Relaxed structures from a DFT study of interstitial F at the P core of the 30° Shockley partial in AlP (F-43m)

They can include metastable forms and reference structures, such as a clean host or a free molecule. Learned potentials proposed many of the starting structures, and made any amorphous part.

The defect in the dipole's cell (Al288FP288, charge +1), relaxed in r2SCAN:
577
Lattice="20.7067 -18.9869 0.9243 19.6401 18.9869 -0.847 0 0 15.4947" pbc="T T T"
P 12.066 9.076 -0.367
Al 14.318 9.856 -0.252
Al 27.745 9.878 -0.296
P 16.601 5.923 -0.203
P 23.324 5.918 -0.164
Al 18.84 6.705 -0.168
Al 25.546 6.714 -0.218
P 18.817 9.076 -0.184
P 25.522 9.077 -0.222
Al 21.054 9.863 -0.175
P 14.344 12.239 -0.232
Al 16.597 13.021 -0.156
Al 23.292 13.025 -0.167
P 21.164 2.756 -0.087
Al 23.383 3.551 -0.108
P 21.059 12.234 -0.143
P 16.657 15.399 -0.072
P 23.317 15.394 -0.092
Al 14.699 0.399 0.013
Al 21.294 0.389 0.031
Al 18.913 16.204 -0.045
P 12.539 -0.446 0.075
Al 25.952 -2.773 0.224
Al 12.561 -2.815 0.259
P 28.294 -6.709 0.369
P 30.559 -3.482 0.366
Al 10.366 -6.067 0.458
Al 30.539 -5.893 0.459
P 10.4 -3.747 0.474
P 8.107 -6.758 0.582
Al 5.896 -2.778 0.703
Al 32.839 -2.796 0.748
P 5.961 -0.403 0.878
Al 3.798 0.423 0.94
P 39.795 -0.406 1.028
P 33.094 -0.41 1.066
Al 37.587 0.403 1.077
P 4.088 2.783 1.16
Al 6.373 3.541 1.235
P 6.421 5.92 1.323
Al 33.371 3.652 1.378
P 33.361 5.997 1.443
Al 31.102 0.646 1.452
Al 8.683 6.68 1.492
P 9.287 -0.582 1.599
P 11.036 2.705 1.607
P 31.129 2.931 1.583
P 13.218 5.915 1.643
Al 28.884 6.768 1.609
P 28.876 9.12 1.627
Al 10.942 9.883 1.55
Al 13.271 3.538 1.718
P 26.673 5.941 1.717
Al 15.463 6.701 1.722
P 15.449 9.078 1.697
Al 24.405 9.868 1.723
P 17.804 2.763 1.82
P 24.507 2.759 1.838
Al 20.032 3.551 1.837
Al 26.706 3.579 1.762
P 19.969 5.92 1.777
Al 22.199 6.709 1.77
P 22.175 9.077 1.758
Al 17.694 9.861 1.751
P 17.711 12.236 1.781
P 24.405 12.234 1.754
Al 19.953 13.027 1.803
P 20.003 15.4 1.883
Al 22.244 16.207 1.869
P 15.758 -0.399 1.99
P 22.439 -0.405 1.979
P 29.121 -0.39 1.976
Al 11.405 0.365 1.967
Al 17.964 0.397 1.964
Al 24.654 0.394 1.962
P 18.094 -16.211 2.115
Al 20.336 -15.412 2.083
P 20.335 -3.556 2.099
Al 15.857 -2.766 2.119
Al 22.566 -2.774 2.109
P 20.395 -13.04 2.161
Al 22.64 -12.253 2.172
Al 15.957 -12.22 2.213
P 15.948 -9.86 2.243
P 22.659 -9.878 2.199
Al 18.182 -9.076 2.199
Al 24.906 -9.097 2.243
P 18.157 -6.71 2.182
P 24.9 -6.717 2.216
Al 20.39 -5.925 2.167
P 13.644 -3.576 2.214
P 27.115 -3.549 2.2
Al 13.682 -5.937 2.26
Al 27.145 -5.934 2.285
Al 9.245 -2.868 2.334
Al 29.363 -2.771 2.254
P 29.407 -9.912 2.376
Al 11.472 -9.091 2.381
P 11.459 -6.736 2.421
P 31.666 -6.704 2.427
Al 6.992 -5.964 2.53
Al 33.926 -5.952 2.62
P 7.013 -3.603 2.587
P 33.973 -3.563 2.698
Al 7.324 0.383 2.703
Al 36.249 -2.79 2.791
P 2.74 -0.405 2.876
Al 0.537 0.405 2.92
P 36.417 -0.409 2.984
Al 34.236 0.448 3.038
P 7.552 2.724 3.151
P 34.401 2.802 3.302
P 9.819 5.864 3.449
Al 32.25 6.759 3.406
Al 9.838 3.463 3.49
Al 29.978 3.664 3.544
P 30.01 6.004 3.533
P 12.068 9.077 3.508
Al 12.064 6.683 3.559
Al 14.316 9.862 3.623
Al 27.755 9.902 3.572
P 14.337 12.248 3.644
P 14.424 2.759 3.688
P 27.817 2.79 3.712
Al 16.659 3.548 3.74
P 16.6 5.92 3.673
P 23.326 5.924 3.708
Al 18.839 6.704 3.708
Al 25.546 6.728 3.657
P 18.82 9.076 3.69
P 25.53 9.092 3.651
Al 21.057 9.865 3.699
P 21.069 12.238 3.729
Al 16.591 13.024 3.718
Al 23.305 13.034 3.705
P 21.163 2.758 3.785
Al 23.379 3.557 3.766
P 16.642 15.402 3.801
P 23.357 15.408 3.777
Al 18.896 16.201 3.828
P 19.093 -0.402 3.907
P 25.775 -0.41 3.927
Al 14.602 0.395 3.902
Al 21.303 0.391 3.899
Al 27.957 0.441 3.885
P 21.431 -16.209 4.015
Al 23.686 -15.416 4.028
Al 19.204 -2.768 4.027
P 12.404 -0.399 3.975
Al 17.005 -15.4 4.066
P 17.045 -13.032 4.14
P 23.752 -13.043 4.111
Al 19.285 -12.242 4.105
P 19.294 -9.872 4.134
Al 21.534 -9.087 4.132
P 21.517 -6.715 4.113
Al 17.035 -5.927 4.12
Al 23.758 -5.937 4.14
P 16.984 -3.562 4.055
P 23.707 -3.562 4.068
Al 25.944 -2.78 4.109
Al 12.514 -2.748 4.134
Al 26.007 -12.266 4.176
P 26.033 -9.884 4.192
Al 14.832 -9.082 4.193
P 14.81 -6.723 4.184
P 28.292 -6.71 4.247
P 12.604 -9.88 4.284
Al 28.285 -9.105 4.294
Al 10.317 -5.879 4.344
Al 30.539 -5.902 4.339
P 30.556 -3.49 4.257
P 10.271 -3.477 4.376
P 8.107 -6.724 4.453
Al 5.96 -2.782 4.565
Al 32.834 -2.788 4.635
F 9.536 0.026 4.599
P 6.201 -0.412 4.675
Al 3.956 0.391 4.778
P 33.068 -0.397 4.948
P 39.73 -0.407 4.898
Al 37.525 0.406 4.951
P 4.116 2.764 5.025
Al 6.39 3.53 5.085
P 6.429 5.912 5.186
Al 33.363 3.649 5.278
P 33.358 5.995 5.331
Al 8.689 6.674 5.359
Al 10.942 9.882 5.424
Al 31.095 0.648 5.482
P 10.989 2.704 5.483
P 31.117 2.936 5.476
P 13.205 5.891 5.517
Al 28.876 6.774 5.482
P 28.873 9.124 5.49
Al 13.239 3.502 5.598
P 26.667 5.944 5.588
Al 15.45 6.69 5.594
Al 22.198 6.703 5.646
P 15.445 9.07 5.567
P 22.171 9.07 5.633
Al 17.691 9.857 5.623
Al 24.4 9.859 5.598
P 24.393 12.221 5.631
Al 10.875 0.317 5.715
P 17.805 2.76 5.693
P 24.493 2.759 5.71
Al 20.032 3.547 5.713
Al 26.69 3.584 5.651
P 19.968 5.915 5.651
P 17.71 12.233 5.65
Al 19.953 13.026 5.671
P 20.005 15.4 5.745
Al 22.246 16.211 5.727
P 15.756 -0.404 5.833
Al 17.96 0.393 5.826
Al 24.616 0.393 5.839
P 22.41 -0.411 5.855
P 29.095 -0.401 5.857
P 18.077 -16.212 5.991
Al 20.323 -15.411 5.958
P 20.388 -13.04 6.035
Al 22.633 -12.249 6.046
Al 20.386 -5.929 6.044
P 20.327 -3.56 5.979
Al 15.85 -2.768 5.978
Al 22.557 -2.777 5.987
Al 15.953 -12.221 6.095
P 15.945 -9.861 6.124
P 22.656 -9.876 6.072
Al 18.179 -9.078 6.076
Al 24.903 -9.099 6.12
P 18.153 -6.712 6.062
P 24.896 -6.72 6.091
Al 13.683 -5.934 6.121
P 13.639 -3.576 6.054
P 27.107 -3.553 6.08
Al 29.355 -2.777 6.149
Al 11.471 -9.097 6.219
P 11.461 -6.744 6.22
Al 27.141 -5.938 6.164
P 29.409 -9.917 6.251
P 31.666 -6.707 6.305
Al 6.979 -5.983 6.412
Al 9.18 -2.849 6.447
Al 33.922 -5.941 6.498
P 6.969 -3.631 6.494
P 33.962 -3.551 6.586
Al 36.24 -2.785 6.67
P 2.755 -0.398 6.681
Al 0.544 0.404 6.745
Al 7.098 0.395 6.752
P 36.39 -0.407 6.871
Al 34.193 0.432 6.982
P 7.496 2.742 7.045
P 9.135 -0.591 7.24
P 34.391 2.792 7.192
Al 9.804 3.457 7.348
P 9.808 5.858 7.332
Al 32.236 6.778 7.289
Al 29.969 3.68 7.441
P 29.996 6.022 7.403
Al 12.057 6.678 7.427
P 12.065 9.073 7.382
Al 27.743 9.875 7.446
P 16.596 5.914 7.543
Al 25.543 6.713 7.538
P 25.52 9.074 7.526
Al 14.316 9.859 7.492
P 14.342 12.243 7.511
P 14.423 2.741 7.556
P 27.807 2.788 7.578
Al 16.653 3.541 7.61
Al 23.379 3.548 7.65
P 23.321 5.914 7.585
Al 18.835 6.698 7.58
P 18.814 9.07 7.563
Al 21.051 9.858 7.573
P 21.054 12.229 7.603
Al 16.595 13.024 7.588
Al 23.287 13.02 7.579
P 12.405 -0.423 7.681
Al 14.592 0.367 7.737
Al 27.914 0.43 7.75
P 21.16 2.753 7.664
P 16.655 15.401 7.668
P 23.307 15.389 7.654
Al 18.91 16.205 7.697
P 19.063 -0.402 7.791
P 25.732 -0.41 7.783
Al 21.283 0.385 7.783
P 21.434 -16.212 7.878
Al 16.99 -15.406 7.946
Al 23.69 -15.418 7.886
P 16.963 -3.555 7.932
P 23.701 -3.568 7.941
Al 19.188 -2.769 7.903
P 17.043 -13.037 8.017
P 23.754 -13.045 7.976
Al 26.011 -12.277 8.043
Al 19.281 -12.246 7.981
P 19.293 -9.876 8.008
Al 21.532 -9.091 8.007
P 21.515 -6.72 7.987
Al 17.024 -5.921 7.996
Al 23.754 -5.94 8.015
Al 12.538 -2.761 7.991
Al 25.933 -2.776 7.985
P 26.034 -9.893 8.064
Al 14.821 -9.073 8.069
P 14.794 -6.71 8.06
P 28.292 -6.716 8.122
P 30.559 -3.492 8.135
P 12.585 -9.851 8.158
Al 28.285 -9.11 8.167
Al 10.361 -6.064 8.202
Al 30.537 -5.897 8.215
P 10.393 -3.748 8.219
P 8.103 -6.762 8.324
Al 5.884 -2.787 8.443
Al 32.829 -2.732 8.525
P 5.901 -0.409 8.61
Al 3.755 0.427 8.686
P 39.782 -0.405 8.759
Al 37.568 0.399 8.807
P 32.973 -0.358 8.862
P 4.08 2.783 8.908
Al 6.365 3.541 8.972
P 6.418 5.917 9.073
Al 33.313 3.634 9.158
P 33.354 5.987 9.199
Al 8.683 6.672 9.239
P 11.019 2.698 9.339
P 31.085 2.927 9.327
Al 10.941 9.881 9.298
P 13.211 5.907 9.388
Al 28.877 6.777 9.362
P 15.446 9.073 9.44
P 28.871 9.127 9.37
P 9.223 -0.613 9.471
Al 13.256 3.529 9.453
Al 26.717 3.567 9.54
P 19.964 5.911 9.525
P 26.672 5.933 9.468
Al 15.457 6.695 9.465
Al 22.195 6.701 9.521
P 22.17 9.069 9.507
Al 17.691 9.858 9.496
Al 24.4 9.859 9.472
P 17.708 12.234 9.526
P 24.395 12.224 9.501
Al 19.949 13.025 9.548
Al 11.362 0.351 9.64
P 17.793 2.756 9.569
P 24.509 2.756 9.591
Al 20.025 3.542 9.589
P 19.998 15.399 9.627
Al 22.238 16.205 9.615
P 15.689 -0.398 9.73
P 22.421 -0.411 9.73
P 29.002 -0.425 9.652
Al 17.917 0.389 9.712
Al 24.631 0.39 9.722
Al 20.327 -15.415 9.827
P 20.327 -3.562 9.848
P 18.086 -16.216 9.859
P 20.391 -13.044 9.907
Al 22.636 -12.258 9.918
P 22.655 -9.884 9.946
Al 18.178 -9.08 9.947
P 18.153 -6.714 9.929
Al 20.386 -5.93 9.916
P 13.622 -3.56 9.949
Al 15.838 -2.762 9.866
Al 22.557 -2.778 9.859
Al 31.055 0.652 9.915
Al 15.945 -12.225 9.966
P 15.944 -9.863 9.991
Al 24.901 -9.105 9.991
P 24.891 -6.729 9.964
Al 13.673 -5.925 10.004
Al 27.133 -5.943 10.035
P 27.091 -3.568 9.95
Al 29.325 -2.752 9.997
P 29.408 -9.919 10.127
Al 11.471 -9.096 10.127
Al 9.226 -2.915 10.087
P 11.457 -6.744 10.16
P 31.668 -6.707 10.177
Al 6.982 -5.981 10.274
P 6.992 -3.622 10.331
Al 33.927 -5.947 10.363
P 33.982 -3.565 10.439
Al 7.221 0.385 10.424
Al 36.255 -2.785 10.536
P 2.725 -0.407 10.629
P 36.454 -0.413 10.724
Al 0.524 0.405 10.662
Al 34.245 0.379 10.796
P 7.534 2.714 10.902
P 34.392 2.763 11.048
Al 9.826 3.443 11.216
P 9.817 5.845 11.204
Al 32.243 6.763 11.156
Al 30.028 3.694 11.304
P 29.998 6.036 11.285
Al 12.061 6.677 11.304
P 12.065 9.07 11.256
Al 27.751 9.892 11.322
P 14.403 2.749 11.432
P 16.592 5.912 11.418
Al 25.549 6.719 11.408
P 18.815 9.072 11.437
P 25.527 9.084 11.4
Al 14.316 9.856 11.366
Al 21.053 9.863 11.446
P 14.34 12.239 11.384
P 21.164 2.755 11.535
P 27.86 2.763 11.458
Al 16.647 3.538 11.486
Al 23.384 3.55 11.52
P 23.326 5.918 11.458
Al 18.833 6.698 11.454
P 21.065 12.237 11.477
Al 16.591 13.021 11.464
Al 23.301 13.031 11.453
P 16.646 15.397 11.547
P 23.352 15.406 11.525
P 19.081 -0.403 11.646
Al 27.965 0.382 11.624
Al 18.898 16.201 11.575
P 12.281 -0.41 11.74
P 25.754 -0.409 11.679
Al 14.534 0.384 11.654
Al 21.297 0.388 11.651
P 21.427 -16.21 11.758
Al 16.98 -15.413 11.81
Al 23.681 -15.415 11.775
P 16.977 -3.56 11.797
P 23.7 -3.568 11.815
Al 19.199 -2.769 11.773
P 17.043 -13.041 11.886
P 23.751 -13.042 11.859
Al 26.005 -12.265 11.924
Al 19.28 -12.248 11.851
P 19.292 -9.877 11.88
P 26.035 -9.884 11.94
Al 14.831 -9.078 11.938
Al 21.531 -9.091 11.879
P 14.807 -6.717 11.925
P 21.514 -6.72 11.86
Al 17.033 -5.926 11.866
Al 23.754 -5.94 11.887
Al 12.496 -2.77 11.881
Al 25.934 -2.775 11.855
P 12.606 -9.876 12.031
Al 28.287 -9.102 12.041
P 28.298 -6.708 11.992
P 30.573 -3.467 11.987
Al 10.313 -5.919 12.087
Al 30.542 -5.878 12.08
P 10.268 -3.526 12.112
P 8.097 -6.735 12.201
Al 5.956 -2.794 12.313
Al 32.867 -2.764 12.378
P 6.196 -0.418 12.432
Al 3.944 0.394 12.53
Al 31.133 0.652 12.524
P 39.751 -0.41 12.652
Al 37.551 0.402 12.692
P 33.197 -0.43 12.763
P 4.113 2.765 12.773
Al 6.385 3.534 12.836
P 6.427 5.914 12.936
Al 33.348 3.642 13.008
P 33.367 5.994 13.073
Al 8.688 6.671 13.109
P 10.983 2.679 13.244
P 31.142 2.907 13.214
Al 28.878 6.778 13.233
P 28.872 9.128 13.246
Al 10.941 9.884 13.169
Al 13.244 3.511 13.343
P 13.202 5.894 13.267
P 26.674 5.933 13.337
Al 15.452 6.69 13.341
P 15.444 9.069 13.315
Al 24.401 9.859 13.345
P 17.803 2.76 13.438
Al 26.722 3.566 13.376
P 19.968 5.916 13.397
Al 22.198 6.704 13.391
P 22.171 9.071 13.38
Al 17.69 9.857 13.37
P 17.71 12.233 13.399
P 24.394 12.223 13.379
Al 19.953 13.027 13.42
P 24.512 2.758 13.461
Al 20.032 3.547 13.458
P 20.006 15.402 13.496
Al 22.248 16.211 13.478
P 15.747 -0.405 13.562
P 22.424 -0.408 13.608
P 29.211 -0.35 13.568
Al 17.958 0.393 13.562
Al 24.636 0.391 13.595
P 18.082 -16.213 13.73
Al 20.322 -15.411 13.703
P 20.329 -3.559 13.724
Al 15.854 -2.771 13.725
Al 22.56 -2.776 13.733
P 20.39 -13.039 13.781
Al 15.955 -12.22 13.836
Al 22.634 -12.247 13.794
P 22.658 -9.874 13.82
Al 18.182 -9.077 13.822
P 18.155 -6.71 13.806
P 24.902 -6.715 13.837
Al 20.388 -5.927 13.79
P 13.64 -3.579 13.795
P 27.123 -3.542 13.816
Al 11.238 0.361 13.767
P 15.949 -9.858 13.868
Al 24.905 -9.094 13.866
Al 13.685 -5.942 13.865
Al 27.147 -5.925 13.904
Al 29.362 -2.711 13.855
P 29.41 -9.919 13.998
Al 11.473 -9.102 13.968
P 11.463 -6.751 13.971
P 31.666 -6.704 14.045
Al 6.981 -5.985 14.163
Al 33.929 -5.959 14.242
P 6.977 -3.628 14.246
Al 9.203 -2.896 14.167
P 33.984 -3.579 14.322
Al 36.254 -2.788 14.418
P 2.768 -0.398 14.442
Al 0.553 0.404 14.503
Al 7.117 0.406 14.496
P 36.465 -0.416 14.633
Al 34.285 0.431 14.672
P 9.215 -0.588 14.823
P 7.506 2.748 14.795
P 34.417 2.792 14.919
Al 32.244 6.781 15.02
Al 9.812 3.463 15.12
Al 30.006 3.668 15.129
P 9.812 5.861 15.081
P 30.009 6.013 15.153
Al 12.06 6.683 15.181
P 14.433 2.756 15.305
P 27.838 2.79 15.329
Al 27.999 0.433 15.445
Al 16.666 3.554 15.357
P 19.075 -0.399 15.526
P 25.801 -0.403 15.541
P 21.435 -16.21 15.625
Al 23.691 -15.418 15.638
Al 19.195 -2.766 15.648
Al 17.007 -15.401 15.687
P 23.754 -13.044 15.724
Al 19.287 -12.241 15.727
P 21.522 -6.713 15.733
Al 17.028 -5.923 15.741
P 16.97 -3.556 15.675
P 23.715 -3.559 15.687
P 17.051 -13.032 15.76
Al 26.01 -12.272 15.793
P 19.298 -9.871 15.754
P 26.035 -9.888 15.811
Al 14.825 -9.075 15.812
Al 21.537 -9.085 15.754
P 14.798 -6.713 15.805
Al 23.761 -5.932 15.759
P 12.588 -9.849 15.908
Al 28.285 -9.104 15.911
